First-principles data

With r2SCAN+D3(BJ), we obtain for La<sub>4</sub>O<sub>2</sub>TeS<sub>3</sub> (space group Cm, #8) (remark: doubtful: it includes the strain energy of another functional's geometry) an energy of mixing from La2OS2 and La2OTe2 in the Ibam structure of 44.45 meV/atom.